SevenNet-0 (machine-learned potential) run on Mg2O3Zn [I4/mmm] (remark: without LO-TO splitting) finished: highest zone-center phonon frequency = 550 cm⁻¹
mBJ run on Al2B3GaN6 [P3m1] finished: calculated smallest direct gap = 4.597 eV